Calculated properties

formula	case	theory	remark	result
Cl-transfer step from adsorbed RhCl3 to the Rh(211) surface, RhCl3* → RhCl2* + Cl*	-	harmonic transition-state theory on optB88-vdW//rev-vdW-DF2	the same calculation in rev-vdW-DF2 missed its lab check on barriers; it probably has a faster way to split	base-10 logarithm of the forward reaction rate constant in s⁻¹ at 200 °C 11.8; base-10 logarithm of the forward reaction rate constant in s⁻¹ at 300 °C 11.9; base-10 logarithm of the forward reaction rate constant in s⁻¹ at 400 °C 12.0; log10 kb (s⁻¹ per site, unit coverages) at 300 °C 8.1; log10 γ at 300 °C, γ = reaction probability per gas-surface collision 0.0
the reaction cyclo[CH2CH2CH2CHCH]* → cyclo[CH2CH2CHCHCH]* + H* on Mo(111)	-	harmonic transition-state theory on RPBE//rev-vdW-DF2	-	base-10 logarithm of the forward reaction rate constant in s⁻¹ at 200 °C 10.0; base-10 logarithm of the forward reaction rate constant in s⁻¹ at 300 °C 10.5; base-10 logarithm of the forward reaction rate constant in s⁻¹ at 400 °C 10.9; log10 kb (s⁻¹ per site, unit coverages) at 300 °C 8.5; log10 γ at 300 °C, γ = reaction probability per gas-surface collision -3.3
the reaction AlH2* → AlH* + H* on Cu(111)	-	harmonic transition-state theory on optB88-vdW//rev-vdW-DF2	the same calculation in rev-vdW-DF2 missed its lab check on barriers	base-10 logarithm of the forward reaction rate constant in s⁻¹ at 200 °C 12.5; base-10 logarithm of the forward reaction rate constant in s⁻¹ at 300 °C 12.6; base-10 logarithm of the forward reaction rate constant in s⁻¹ at 400 °C 12.7; log10 kb (s⁻¹ per site, unit coverages) at 300 °C 11.5
CCHCHCC(a) → CHCHC(a) + C2(a) at the Al-terminated RuAl(100) surface	-	harmonic transition-state theory on r2SCAN+rVV10//rev-vdW-DF2	the same calculation in rev-vdW-DF2 missed its lab check on barriers	base-10 logarithm of the forward reaction rate constant in s⁻¹ at 200 °C 3.4; base-10 logarithm of the forward reaction rate constant in s⁻¹ at 300 °C 5.2; base-10 logarithm of the forward reaction rate constant in s⁻¹ at 400 °C 6.5; log10 kb (s⁻¹ per site, unit coverages) at 300 °C 8.4
the reaction Al(C2H5)2I* → Al(C2H5)I* + C2H5* on Al-terminated θ-CuAl2(001)	-	harmonic transition-state theory on r2SCAN+rVV10//rev-vdW-DF2	the same calculation in rev-vdW-DF2 missed its lab check on barriers	base-10 logarithm of the forward reaction rate constant in s⁻¹ at 200 °C 9.2; base-10 logarithm of the forward reaction rate constant in s⁻¹ at 300 °C 9.7; base-10 logarithm of the forward reaction rate constant in s⁻¹ at 400 °C 10.0; log10 kb (s⁻¹ per site, unit coverages) at 300 °C 9.1; log10 γ at 300 °C, γ = reaction probability per gas-surface collision 0.0
reaction cyclo[C(CH3)(O)CHCHCHCH]* → (MeCp)* + O* on Ir(111)	-	harmonic transition-state theory on optB88-vdW//rev-vdW-DF2	the same calculation in rev-vdW-DF2 missed its lab check on barriers	base-10 logarithm of the forward reaction rate constant in s⁻¹ at 200 °C 3.9; base-10 logarithm of the forward reaction rate constant in s⁻¹ at 300 °C 5.5; base-10 logarithm of the forward reaction rate constant in s⁻¹ at 400 °C 6.7; log10 kb (s⁻¹ per site, unit coverages) at 300 °C 1.8
reaction RuCp2* + H* → Ru(Cp)* + CpH* on Ru(0001)	-	harmonic transition-state theory on optB88-vdW//rev-vdW-DF2	the same calculation in rev-vdW-DF2 missed its lab check on barriers; the path may rise further; only an estimate, as no saddle converged	log10 k_fwd (s⁻¹ per site, unit coverages) at 200 °C 3.7; log10 k_fwd (s⁻¹ per site, unit coverages) at 300 °C 5.2; log10 k_fwd (s⁻¹ per site, unit coverages) at 400 °C 6.2; log10 kb (s⁻¹ per site, unit coverages) at 300 °C -8.9
reaction Ti(CH3)* + H* → Ti* + CH4* on Si-terminated TiSi(210) (axes b < c < a)	-	harmonic transition-state theory on rev-vdW-DF2	this method missed its lab check on barriers; the saddle is only one stage's, and another may be higher; DFT didn't follow the whole path	log10 k_fwd (s⁻¹ per site, unit coverages) at 200 °C 7.8; log10 k_fwd (s⁻¹ per site, unit coverages) at 300 °C 8.8; log10 k_fwd (s⁻¹ per site, unit coverages) at 400 °C 9.5; log10 kb (s⁻¹ per site, unit coverages) at 300 °C 11.2
reaction of adsorbed Pt(CH2CHCH2)2 with adsorbed H to give adsorbed Pt(CH2CHCH2) and CH3CHCH2 on silicon-terminated PtSi(011) (lattice constants b < a < c)	-	harmonic transition-state theory on optB88-vdW//rev-vdW-DF2	the same calculation in rev-vdW-DF2 missed its lab check on barriers; the saddle is only one stage's, and another may be higher; DFT didn't follow the whole path	log10 k_fwd (s⁻¹ per site, unit coverages) at 200 °C -6.5; log10 k_fwd (s⁻¹ per site, unit coverages) at 300 °C -3.1; log10 k_fwd (s⁻¹ per site, unit coverages) at 400 °C -0.8; log10 kb (s⁻¹ per site, unit coverages) at 300 °C -2.9
reaction SiHI2* → SiHI* + I* on Si-terminated ZrSi2(021) (axes c < a < b)	-	harmonic transition-state theory on r2SCAN+rVV10//rev-vdW-DF2	the same calculation in rev-vdW-DF2 missed its lab check on barriers	base-10 logarithm of the forward reaction rate constant in s⁻¹ at 200 °C 12.0; base-10 logarithm of the forward reaction rate constant in s⁻¹ at 300 °C 12.1; base-10 logarithm of the forward reaction rate constant in s⁻¹ at 400 °C 12.2; log10 kb (s⁻¹ per site, unit coverages) at 300 °C 3.1
CH2CH* → CH2C* + H* on the Al-terminated Al3Ta(110) surface	-	harmonic transition-state theory on RPBE//rev-vdW-DF2	-	base-10 logarithm of the forward reaction rate constant in s⁻¹ at 200 °C 3.6; base-10 logarithm of the forward reaction rate constant in s⁻¹ at 300 °C 5.2; base-10 logarithm of the forward reaction rate constant in s⁻¹ at 400 °C 6.3; log10 kb (s⁻¹ per site, unit coverages) at 300 °C 10.1
surface reaction H2O(ads) + O(ads) → 2 OH(ads) on Si-terminated TaSi2(10-12)	-	harmonic transition-state theory on RPBE//rev-vdW-DF2	the surface itself rearranges	log10 k_fwd (s⁻¹ per site, unit coverages) at 200 °C 10.3; log10 k_fwd (s⁻¹ per site, unit coverages) at 300 °C 10.5; log10 k_fwd (s⁻¹ per site, unit coverages) at 400 °C 10.7
dissociation of adsorbed AlH2(Me-amd) into adsorbed AlH2 and adsorbed Me-amd on Al/Ni-terminated NiAl(110)	Me-amd: N,N'-dimethylacetamidinate	harmonic transition-state theory on rev-vdW-DF2	this method missed its lab check on barriers	base-10 logarithm of the forward reaction rate constant in s⁻¹ at 200 °C 3.0; base-10 logarithm of the forward reaction rate constant in s⁻¹ at 300 °C 4.2; base-10 logarithm of the forward reaction rate constant in s⁻¹ at 400 °C 5.1; log10 kb (s⁻¹ per site, unit coverages) at 300 °C 10.8; log10 γ at 300 °C, γ = reaction probability per gas-surface collision 0.0
H-transfer step from adsorbed SiHCl2 to the Ni(111) surface, SiHCl2* → SiCl2* + H*	-	harmonic transition-state theory on RPBE//rev-vdW-DF2	the saddle is mainly another motion than the bond's breaking	base-10 logarithm of the forward reaction rate constant in s⁻¹ at 200 °C 13.0; base-10 logarithm of the forward reaction rate constant in s⁻¹ at 300 °C 13.0; base-10 logarithm of the forward reaction rate constant in s⁻¹ at 400 °C 13.0; log10 kb (s⁻¹ per site, unit coverages) at 300 °C 6.5
the reaction NH3* + F* → NH2* + HF* on Si-terminated IrSi(011) (axes b < a < c)	-	harmonic transition-state theory on RPBE//rev-vdW-DF2	no saddle was found on the path	log10 k_fwd (s⁻¹ per site, unit coverages) at 200 °C -3.8; log10 k_fwd (s⁻¹ per site, unit coverages) at 300 °C -0.9; log10 k_fwd (s⁻¹ per site, unit coverages) at 400 °C 1.1
NH2* + O* → NH* + OH* on Ru/Si-terminated CsCl-type RuSi(110)	-	harmonic transition-state theory on RPBE//rev-vdW-DF2	a lower minimum lies just before the saddle	log10 k_fwd (s⁻¹ per site, unit coverages) at 200 °C 6.4; log10 k_fwd (s⁻¹ per site, unit coverages) at 300 °C 7.5; log10 k_fwd (s⁻¹ per site, unit coverages) at 400 °C 8.3
the reaction Mo((CH3)3CN)2N* → Mo((CH3)3CN)2* + N* on Mo/N-terminated β-Mo2N(001)	-	harmonic transition-state theory on rev-vdW-DF2	this method missed its lab check on barriers; the program warned about an electronic state	base-10 logarithm of the forward reaction rate constant in s⁻¹ at 200 °C 5.7; base-10 logarithm of the forward reaction rate constant in s⁻¹ at 300 °C 7.1; base-10 logarithm of the forward reaction rate constant in s⁻¹ at 400 °C 8.1; log10 kb (s⁻¹ per site, unit coverages) at 300 °C 0.4
the reaction SiH3N(C(CH3)(NCH3))(CH3)* → Me-amd* + SiH3* on Ni/Si-terminated NiSi(111)	Me-amd: N,N'-dimethylacetamidinate	harmonic transition-state theory on rev-vdW-DF2	this method missed its lab check on barriers; it probably has a faster way to split	base-10 logarithm of the forward reaction rate constant in s⁻¹ at 200 °C 6.1; base-10 logarithm of the forward reaction rate constant in s⁻¹ at 300 °C 7.3; base-10 logarithm of the forward reaction rate constant in s⁻¹ at 400 °C 8.2; log10 kb (s⁻¹ per site, unit coverages) at 300 °C 1.6; log10 γ at 300 °C, γ = reaction probability per gas-surface collision 0.0
Cl transfer from adsorbed SiBr2Cl to the Si/Ti-terminated C54-TiSi2(131) surface (unit cell with a < b < c) to give SiBr2* and Cl*	-	harmonic transition-state theory on r2SCAN+rVV10//rev-vdW-DF2	the same calculation in rev-vdW-DF2 missed its lab check on barriers; a reactant or product has no intact minimum; further bonds break past the saddle	base-10 logarithm of the forward reaction rate constant in s⁻¹ at 200 °C 10.8; base-10 logarithm of the forward reaction rate constant in s⁻¹ at 300 °C 11.1; base-10 logarithm of the forward reaction rate constant in s⁻¹ at 400 °C 11.4
AlI* + H* -> Al* + HI* on Al3Sc(111) (Al/Sc termination)	-	harmonic transition-state theory on rev-vdW-DF2	this method missed its lab check on barriers; only an estimate, as no saddle converged	log10 k_fwd (s⁻¹ per site, unit coverages) at 200 °C -10.3; log10 k_fwd (s⁻¹ per site, unit coverages) at 300 °C -6.2; log10 k_fwd (s⁻¹ per site, unit coverages) at 400 °C -3.3; log10 kb (s⁻¹ per site, unit coverages) at 300 °C 6.7
loss of one H atom from adsorbed (CH3)3CNH2 to the N/Ti-terminated TiN(100) surface, leaving (CH3)3CNH* and H*	-	harmonic transition-state theory on rev-vdW-DF2	this method missed its lab check on barriers	base-10 logarithm of the forward reaction rate constant in s⁻¹ at 200 °C 2.9; base-10 logarithm of the forward reaction rate constant in s⁻¹ at 300 °C 4.6; base-10 logarithm of the forward reaction rate constant in s⁻¹ at 400 °C 5.8; log10 kb (s⁻¹ per site, unit coverages) at 300 °C 9.0; log10 γ at 300 °C, γ = reaction probability per gas-surface collision -3.8
the reaction CHCCHCO* → CCCHCO* + H* on Co(0001)	-	harmonic transition-state theory on RPBE//rev-vdW-DF2	-	base-10 logarithm of the forward reaction rate constant in s⁻¹ at 200 °C 2.8; base-10 logarithm of the forward reaction rate constant in s⁻¹ at 300 °C 4.7; base-10 logarithm of the forward reaction rate constant in s⁻¹ at 400 °C 6.1; log10 kb (s⁻¹ per site, unit coverages) at 300 °C 7.3; log10 γ at 300 °C, γ = reaction probability per gas-surface collision 0.0
CH2C* + O* → CHC* + OH* step on the (111) surface of Pt	-	harmonic transition-state theory on RPBE//rev-vdW-DF2	-	log10 k_fwd (s⁻¹ per site, unit coverages) at 200 °C -1.0; log10 k_fwd (s⁻¹ per site, unit coverages) at 300 °C 1.5; log10 k_fwd (s⁻¹ per site, unit coverages) at 400 °C 3.3; log10 kb (s⁻¹ per site, unit coverages) at 300 °C 8.6
surface reaction MoO2Cl(a) → MoOCl(a) + O(a) on the Si termination of hexagonal MoSi2(10-11)	-	harmonic transition-state theory on optB88-vdW//rev-vdW-DF2	the same calculation in rev-vdW-DF2 missed its lab check on barriers; only an estimate, as no saddle converged	base-10 logarithm of the forward reaction rate constant in s⁻¹ at 200 °C 5.6; base-10 logarithm of the forward reaction rate constant in s⁻¹ at 300 °C 6.8; base-10 logarithm of the forward reaction rate constant in s⁻¹ at 400 °C 7.7; log10 kb (s⁻¹ per site, unit coverages) at 300 °C 6.8
the reaction CH3CH(CH3)NC(CH3)NC(CH2)CH3* → CH3C(CH2)NC(CH3)NC(CH3)CH3* + H* on Ni-terminated δ-Ni2Si(100) (axes b < a < c)	-	harmonic transition-state theory on r2SCAN+rVV10//rev-vdW-DF2	the same calculation in rev-vdW-DF2 missed its lab check on barriers	base-10 logarithm of the forward reaction rate constant in s⁻¹ at 200 °C 4.5; base-10 logarithm of the forward reaction rate constant in s⁻¹ at 300 °C 6.0; base-10 logarithm of the forward reaction rate constant in s⁻¹ at 400 °C 7.1; log10 kb (s⁻¹ per site, unit coverages) at 300 °C 7.1
reaction Ti(N(CH3)2)2Cl2* → Ti(N(CH3)2)Cl2* + N(CH3)2* on Al-terminated γ-TiAl(110)	-	harmonic transition-state theory on RPBE//rev-vdW-DF2	-	base-10 logarithm of the forward reaction rate constant in s⁻¹ at 200 °C 8.0; base-10 logarithm of the forward reaction rate constant in s⁻¹ at 300 °C 9.1; base-10 logarithm of the forward reaction rate constant in s⁻¹ at 400 °C 9.8; log10 kb (s⁻¹ per site, unit coverages) at 300 °C 5.4; log10 γ at 300 °C, γ = reaction probability per gas-surface collision -9.7
CH3N(CH2)CHCH(CH3)O* → CH3CH(O)CHN(CH2)CH2* + H* on the Si-terminated NiSi2(111) surface	-	harmonic transition-state theory on RPBE//rev-vdW-DF2	the barrier may be too low, as DFT didn't follow the whole path	base-10 logarithm of the forward reaction rate constant in s⁻¹ at 200 °C 3.5; base-10 logarithm of the forward reaction rate constant in s⁻¹ at 300 °C 5.0; base-10 logarithm of the forward reaction rate constant in s⁻¹ at 400 °C 6.1; log10 kb (s⁻¹ per site, unit coverages) at 300 °C 5.5
SiC* → C* + Si* on Al/Ir-terminated IrAl(110)	-	harmonic transition-state theory on RPBE//rev-vdW-DF2	-	base-10 logarithm of the forward reaction rate constant in s⁻¹ at 200 °C 6.5; base-10 logarithm of the forward reaction rate constant in s⁻¹ at 300 °C 7.6; base-10 logarithm of the forward reaction rate constant in s⁻¹ at 400 °C 8.4; log10 kb (s⁻¹ per site, unit coverages) at 300 °C 6.4
CoH(PF3)2* → CoH(PF3)* + PF3* on Co/Si-terminated CoSi(100)	-	harmonic transition-state theory on optB88-vdW//rev-vdW-DF2	the same calculation in rev-vdW-DF2 missed its lab check on barriers	base-10 logarithm of the forward reaction rate constant in s⁻¹ at 200 °C 4.4; base-10 logarithm of the forward reaction rate constant in s⁻¹ at 300 °C 5.8; base-10 logarithm of the forward reaction rate constant in s⁻¹ at 400 °C 6.9; log10 kb (s⁻¹ per site, unit coverages) at 300 °C 3.0
the reaction Ta(N(CH3)2)2N* → Ta(N(CH3)2)N* + N(CH3)2* on N-terminated ε-TaN(10-11)	-	harmonic transition-state theory on rev-vdW-DF2	this method missed its lab check on barriers	base-10 logarithm of the forward reaction rate constant in s⁻¹ at 200 °C 2.5; base-10 logarithm of the forward reaction rate constant in s⁻¹ at 300 °C 4.3; base-10 logarithm of the forward reaction rate constant in s⁻¹ at 400 °C 5.7; log10 kb (s⁻¹ per site, unit coverages) at 300 °C 6.7
reaction of adsorbed H2 with adsorbed Cl to give adsorbed HCl and adsorbed H on the Si-terminated (111) surface of CoSi2	-	harmonic transition-state theory on RPBE//rev-vdW-DF2	-	log10 k_fwd (s⁻¹ per site, unit coverages) at 200 °C -1.9; log10 k_fwd (s⁻¹ per site, unit coverages) at 300 °C 0.1; log10 k_fwd (s⁻¹ per site, unit coverages) at 400 °C 1.4; log10 kb (s⁻¹ per site, unit coverages) at 300 °C 4.5